DFT results

* triclinic NaIn2TiBr6 (P-1, #2): HSE06 hybrid DFT magnitude of the largest Ti magnetic moment within atomic spheres 0.86 μB
* monoclinic Fe2PtCl8 (C2/m, #12): HSE06 hybrid DFT magnitude of the largest Fe magnetic moment within atomic spheres 3.88 μB, magnitude of the largest Cl magnetic moment within atomic spheres 0.18 μB
* orthorhombic CrO(SO4) (Pnma, #62): HSE06 hybrid DFT magnitude of the largest Cr magnetic moment within atomic spheres 1.94 μB, magnitude of the largest O magnetic moment within atomic spheres 0.42 μB
* rhombohedral Hg3CrO2F6 (R-3m, #166): HSE06 hybrid DFT magnitude of the largest Cr magnetic moment within atomic spheres 1.65 μB